First-principles data

1. CuCoO2 (#12), (1 0 0) facet: r2SCAN+U surface energy 0.69 J/m2
2. CoNiSi4 (R-3m), (01-15) surface, no spin: r2SCAN surface energy 1.74 J/m2
3. TiAu12 (Im-3): r2SCAN formation energy -0.08 eV/atom
4. Pd3AsS5 (#19): r2SCAN volume 18.5 Å³/atom
5. Ti4W8Au3 (I4/mmm): r2SCAN bulk modulus 227 GPa
6. Nd3AsSe3 (#161): PBEsol's harmonic phonons (remark: 4f levels left out) zero-point shift of the gap at a fixed lattice -40 meV, shift of the gap at 300 K at a fixed lattice -84 meV
7. Li2SiTeS2 (#36): HSE06+D3 net magnetic moment 0.00 μB/atom
8. SrAl2S4 (Cccm): an estimate of Ce³⁺'s light (r2SCAN+U ΔSCF and a learned potential's force constants, scaled to measurement) estimated energy of Ce³⁺'s 5d-4f emission 3.13 eV